crystal; space group; case; theory; remark; electron effective mass [m_0]
ordered Sr₀.₅Ca₀.₅TiO₃; P4mm, #99; biaxially strained by +1.2% in the (001) plane; DFT (LDA); doubtful; 0.57
In2GaAlO6; R3; -; PBE+D3; -; 0.23